{"formula": "Ag3Sb", "sg": "Pm-3m, No. 221", "case": "at 20 GPa", "xc": "PW91", "average DOS within approximately ±0.2 eV of the Fermi level [states/eV per atom]": 0.263}
{"formula": "Al3Cu", "sg": "P4/mmm, No. 123", "xc": "DFT-LDA", "average DOS within approximately ±0.2 eV of the Fermi level [states/eV per atom]": 0.294, "mean Fermi speed [10⁵ m/s]": 11.14}
{"formula": "Ge2SbGaTe5", "sg": "P3m1, No. 156", "case": "-2.4% biaxial strain in the (0001) plane", "xc": "RPBE", "average DOS within approximately ±0.2 eV of the Fermi level [states/eV per atom]": 0.318}
{"formula": "ZrTe2", "sg": "P-3m1, No. 164", "xc": "PBE+D3(BJ)", "average DOS within approximately ±0.2 eV of the Fermi level [states/eV per atom]": 0.337, "mean Fermi speed [10⁵ m/s]": 5.331}
{"formula": "Be2TiScSi2", "sg": "P-3m1", "case": "at 4 GPa", "xc": "SCAN", "average DOS within approximately ±0.2 eV of the Fermi level [states/eV per atom]": 0.335}
{"formula": "SnS2", "case": "2D slab, on the lattice of WS2", "xc": "DFT (PBEsol)", "average DOS within approximately ±0.2 eV of the Fermi level [states/eV per atom]": 0.519}
{"formula": "CuO", "sg": "P42/mmc, No. 131", "case": "+3% biaxial strain in the (001) plane", "xc": "PBE+D3(BJ)", "average DOS within approximately ±0.2 eV of the Fermi level [states/eV per atom]": 0.550, "mean Fermi speed [10⁵ m/s]": 3.023}
{"formula": "FeI2", "case": "2D slab, +0.5% biaxial strain in its plane", "xc": "DFT (PBEsol)", "remark": "not the ground state", "average DOS within approximately ±0.2 eV of the Fermi level [states/eV per atom]": 1.028, "spin polarization near the Fermi level [%]": -98.75, "highest spin magnetic moment among all atomic sites [μB]": 3.281, "E_strain [meV atom⁻¹]": 0.210, "avg. in-plane σ2D (tension > 0) [N/m]": 0.232}
{"formula": "TaWTe4", "sg": "P-6m2", "xc": "LAK", "average DOS within approximately ±0.2 eV of the Fermi level [states/eV per atom]": 0.439}
{"formula": "β-Ti", "xc": "AM05", "average DOS within approximately ±0.2 eV of the Fermi level [states/eV per atom]": 2.197, "mean Fermi speed [10⁵ m/s]": 3.100}
{"formula": "Hf2Zr3N5", "sg": "C2/m", "case": "+2.4% biaxial strain in the (010) plane, other dimensions held", "xc": "optB88-vdW", "average DOS within approximately ±0.2 eV of the Fermi level [states/eV per atom]": 0.333}
{"formula": "MnNbSi2", "sg": "Pmn21, No. 31", "xc": "DFT (PBEsol)", "average DOS within approximately ±0.2 eV of the Fermi level [states/eV per atom]": 0.571, "spin polarization near the Fermi level [%]": 0.86, "highest spin magnetic moment among all atomic sites [μB]": 1.218}
{"formula": "SbNbTe4", "sg": "Cmmm", "xc": "r2SCAN meta-GGA", "average DOS within approximately ±0.2 eV of the Fermi level [states/eV per atom]": 0.397}
{"formula": "AlY2Si2", "sg": "Immm, No. 71", "case": "+1.5% biaxial strain in the (001) plane", "xc": "DFT (PBE)", "average DOS within approximately ±0.2 eV of the Fermi level [states/eV per atom]": 0.482}
{"formula": "CaIrO3", "sg": "Cmcm", "case": "+0.8% biaxial strain in the (001) plane", "xc": "PW91", "average DOS within approximately ±0.2 eV of the Fermi level [states/eV per atom]": 0.609}
{"formula": "PdPt3Ge2Si2", "sg": "Pm, No. 6", "case": "+0.75% biaxial strain in the (010) plane", "xc": "DFT-LDA", "average DOS within approximately ±0.2 eV of the Fermi level [states/eV per atom]": 0.256, "E_strain [meV atom⁻¹]": 1.079, "average in-plane stress (tensile positive) [GPa]": 1.617}
{"formula": "LaGe2", "sg": "P6/mmm, No. 191", "xc": "r2SCAN meta-GGA", "average DOS within approximately ±0.2 eV of the Fermi level [states/eV per atom]": 0.652, "mean Fermi speed [10⁵ m/s]": 5.825}
{"formula": "NbYSe4", "sg": "P-6m2, No. 187", "xc": "DFT-LDA", "average DOS within approximately ±0.2 eV of the Fermi level [states/eV per atom]": 1.174}
{"formula": "RuCo5Ni", "sg": "Cm", "xc": "vdW-DF-cx", "average DOS within approximately ±0.2 eV of the Fermi level [states/eV per atom]": 1.486, "spin polarization near the Fermi level [%]": -35.84, "highest spin magnetic moment among all atomic sites [μB]": 1.675}
{"formula": "Ni3IrGe2Si2", "sg": "Pm, No. 6", "case": "+3% biaxial strain in the (001) plane", "xc": "PW91", "average DOS within approximately ±0.2 eV of the Fermi level [states/eV per atom]": 0.322}
{"formula": "PbAu3", "sg": "Pmmn, No. 59", "xc": "PBE+D3", "average DOS within approximately ±0.2 eV of the Fermi level [states/eV per atom]": 0.297}
{"formula": "CsCl-type RuSi", "sg": "Pm-3m", "xc": "DFT (PBEsol)", "average DOS within approximately ±0.2 eV of the Fermi level [states/eV per atom]": 0.116, "polarization-averaged intraband plasma energy [eV]": 5.714, "mean ρ0 × λ over crystal directions [10⁻¹⁶ Ω m²]": 17.31}
{"formula": "WMoN2", "sg": "P-3m1", "case": "on the lattice of TaMoN2", "xc": "r2SCAN meta-GGA", "average DOS within approximately ±0.2 eV of the Fermi level [states/eV per atom]": 0.447}
{"formula": "Tl", "sg": "Fm-3m", "xc": "rSCAN", "average DOS within approximately ±0.2 eV of the Fermi level [states/eV per atom]": 0.512, "mean Fermi speed [10⁵ m/s]": 12.23}
{"formula": "NiRuNb2Si2", "sg": "R-3m, No. 166", "xc": "TPSS", "remark": "doubtful", "average DOS within approximately ±0.2 eV of the Fermi level [states/eV per atom]": 0.310}
{"formula": "Ge2SiC", "sg": "Pmm2, No. 25", "xc": "DFT (PBE)", "average DOS within approximately ±0.2 eV of the Fermi level [states/eV per atom]": 0.229, "mean Fermi speed [10⁵ m/s]": 9.129}
{"formula": "Mo4N3", "sg": "I4/mmm", "case": "at 4 GPa", "xc": "r2SCAN meta-GGA", "average DOS within approximately ±0.2 eV of the Fermi level [states/eV per atom]": 0.898}
{"formula": "rock-salt TiN", "sg": "Fm-3m", "xc": "DFT-LDA", "average DOS within approximately ±0.2 eV of the Fermi level [states/eV per atom]": 0.395, "mean Fermi speed [10⁵ m/s]": 7.407}
{"formula": "Ni2CoSi6", "sg": "I4/mmm, No. 139", "case": "+2% uniaxial strain along [100], other dimensions held", "xc": "r2SCAN meta-GGA", "average DOS within approximately ±0.2 eV of the Fermi level [states/eV per atom]": 0.159}
{"formula": "AlGaB2N4", "sg": "P3m1, No. 156", "case": "at 2 GPa", "xc": "rev-vdW-DF2", "average DOS within approximately ±0.2 eV of the Fermi level [states/eV per atom]": 0.178}
{"formula": "ZrCo2NiGe4", "sg": "Pm", "case": "on the lattice of ZrPt2NiGe4", "xc": "r2SCAN meta-GGA", "average DOS within approximately ±0.2 eV of the Fermi level [states/eV per atom]": 0.555}
{"formula": "AuIrLa2Si2", "sg": "Imm2, No. 44", "case": "-1.5% uniaxial strain along [100]", "xc": "DFT (PBEsol)", "average DOS within approximately ±0.2 eV of the Fermi level [states/eV per atom]": 0.670, "E_strain [meV atom⁻¹]": 1.459, "uniaxial tensile stress (negative in compression) [GPa]": -1.437}